First-principles data

crystal; symmetry; case; method; remark; result
Sb3O7F; Cmmm; +1% biaxial strain in the (010) plane; PET-OMat-S (machine-learned potential); -; "total energy per atom referenced to zero strain 3.300 meV atom⁻¹; direction-averaged in-plane stress σ_ip (positive for tension) 4.186 GPa"
CuInF4; C2/m; -1.6% biaxial strain in the (001) plane; PBE+D3(BJ); -; theoretical energy band gap 0.00 eV
VMnZn6; P4/mmm; -2.4% biaxial strain in the (001) plane; PBEsol; doubtful; "mean density of states in a window of roughly ±0.2 eV centred on E_F 0.423 states/eV per atom; spin polarization near E_F 5.02 %; largest on-site spin moment 2.253 Bohr magnetons; total energy per atom referenced to zero strain 10.10 meV atom⁻¹; direction-averaged in-plane stress σ_ip (positive for tension) -5.001 GPa"
LaFe2TiO6; P3m1; -; LDA+U; -; "mean density of states in a window of roughly ±0.2 eV centred on E_F 0.206 states/eV per atom; spin polarization near E_F -100 %; largest on-site spin moment 3.966 Bohr magnetons"
Sn2CdZnO4; P4/mmm; -; PBEsol; -; average volume per atom 13.8 Å3/atom
Mg2GeZnO4; P4mm; on the lattice of Mg2CdZnO4; PBE; -; "average nearest-neighbor distance ⟨d_NN⟩ 2.057 Å; average distance from the Ge site to its 6 nearest neighbors 2.303 Å"
SrZrO3; Pnma; -; HSE06@PBE; -; theoretical minimum vertical band gap 5.687 eV
YSc2InN4; R-3m; -; PET-MAD-S 1.6+D3(BJ) (machine-learned potential); -; bulk elastic modulus 183 GPa